{"formula": "tetragonal NbCrGe", "sg": "P4/nmm", "xc": "DFT (r2SCAN)", "shear modulus [GPa]": 74, "Young's modulus [GPa]": 192}
{"formula": "tetragonal VCoPd", "sg": "I4mm", "xc": "DFT (r2SCAN)", "shear modulus [GPa]": 69, "Young's modulus [GPa]": 183}
{"formula": "WCo2Pt", "sg": "I-4m2", "xc": "DFT (r2SCAN)", "shear modulus [GPa]": 119, "Young's modulus [GPa]": 308}
{"formula": "tetragonal FeTi2O6", "sg": "P42/mnm", "xc": "r2SCAN+U", "shear modulus [GPa]": 89, "Young's modulus [GPa]": 231}